First-principles data

Q: What does DFT-r2SCAN give for the 197Au Mössbauer spectrum of NpAuGa (P6_3/mmc)?
A: The Au Mössbauer ΔEQ is 3.50 mm/s, the Vzz at the Au nucleus is 33.0 ×10²¹ V/m² and the (Vxx − Vyy)/Vzz at the Au site is 0.04.

Task: estimate the DFT-r2SCAN result for the 197Au Mössbauer spectrum of Sr2Pd4AuSn3 (P-4m2).
Answer: Au Mössbauer ΔEQ 0.86 mm/s, Vzz at the Au nucleus 8.12 ×10²¹ V/m² and (Vxx − Vyy)/Vzz at the Au site 0.00

Q: What does DFT-r2SCAN give for the 193Ir Mössbauer spectrum of Hf6IrSe2 (P-62m)?
A: The Ir Mössbauer ΔEQ is 4.11 mm/s, the Vzz at the Ir nucleus is 26.7 ×10²¹ V/m² and the (Vxx − Vyy)/Vzz at the Ir site is 0.00.

Task: estimate the DFT-r2SCAN result for the 193Ir Mössbauer spectrum of Ta4W3Ir (Pmmm).
Answer: Ir Mössbauer ΔEQ 3.71 mm/s, Vzz at the Ir nucleus 24.0 ×10²¹ V/m² and (Vxx − Vyy)/Vzz at the Ir site 0.11